Computed values

Al3B2P4As in Cm, monoclinic, Al-site Ge (Ge_Al) (next to 1 As and 3 P), 1 out of 21 by DFT (r2SCAN) => cell length a 12.20 angstrom, lattice parameter b 3.591 angstrom, unit-cell parameter c 8.901 angstrom, ⟨d⟩ from the doped site to its 4 NNs 2.358 angstrom, volumetric strain based on volume per atom -0.242 %
Ni4MnY in F-43m, cubic by HSE12 => DOS near E_F (about ±0.4 eV) 0.381 states/eV per atom, spin polarisation of the electronic states near the Fermi level -27.95 %, maximum local spin moment 4.457 Bohr magnetons
Ga2Co5Fe in I4/mmm, tetragonal, neutral Fe vacancy (V_Fe), pure-element reservoirs, 32-atom supercell by SevenNet-l3i5 (machine-learned potential) => formation enthalpy 1.80 eV
AlZn2Y3Mg3 in P31m, trigonal by r2SCAN+SOC => DOS near E_F (about ±0.4 eV) 0.583 states/eV per atom
Ag2NiCr2Se6 in C2/m, neutral Se vacancy (site 2 of 2), 33-atom cell, from the pure elements by optB88-vdW (remark: doubtful: it includes the strain energy of another functional's geometry) => formation enthalpy 1.58 eV
AgAuPdSn in P3m1, (11-20) surface, 4.6 Å film by r2SCAN+D3(BJ)+SOC (remark: doubtful: it includes the strain energy of another functional's geometry) => surface energy per unit area 1.10 J/m^2
MgGe2I6 in C2/m, monoclinic, two-dimensional structure, 2L by hybrid DFT (HSE06) => calculated band gap 2.97 eV
Ga8RhIr5La4Mg2 in I-42m, tetragonal by PET-OMAD-S (machine-learned potential) => max. Γ phonon freq. (computed cell) 284.0 cm^-1, enthalpy of mixing ΔH_mix from the P-4m2 end members MgLa2Ir3Ga4 and MgLa2Rh3Ga4 -2.055 meV per atom
Ge4Si11C in Pm, monoclinic, neutral Si vacancy (V_Si) (site 3 of 11), supercell of 32 atoms by DFT-PBEsol => DOS near E_F (about ±0.4 eV) 0.109 states/eV per atom
Sc3Ir3BGe2 in P31m, neutral B-on-Ge antisite, 27-atom cell by DFT (r2SCAN) => mean outward NN displacement Δr around the defect -0.113 angstrom, largest host-atom relaxation distance 0.136 angstrom
Pd5Nb4 in I4/mmm, tetragonal, neutral Pd on the Nb site (Pd_Nb), supercell of 27 atoms by DFT (r2SCAN) => DOS near E_F (about ±0.4 eV) 0.777 states/eV per atom
Pt2VMoSe8 in P2, monoclinic, two-dimensional structure, 2L by r2SCAN+rVV10 => mean NN distance 2.462 angstrom, thickness d from the bottommost to the topmost atom 9.562 angstrom, average interlayer distance d 6.052 angstrom
Ru2CsAs2(101) surface in I4/mmm, tetragonal, thickness t = 3.9 Å by DFT (r2SCAN) => work function Φ 4.14 eV
Hg2Cd3Te5 in Cm, monoclinic, Te-site P (P_Te) (site 2 of 5), 1 out of 15 by hybrid DFT (HSE06) => calculated widest band gap in the vicinity of the Fermi level 0.851 eV, calculated E_LUMO − E_HOMO 0.000 eV
WMoV2O10 in P-4, tetragonal by BEEF-vdW (remark: doubtful: the gap is so narrow that the bands may be inverted) => harmonic mean of the directional hole effective masses 2.401 mₑ
NiHfSc, (001)-oriented slab, roughly 8 angstroms thick, using the ordered phase's crystallographic axes, outermost scandium atoms replaced by titanium by hybrid DFT (HSE06) => calculated band gap 0.00 eV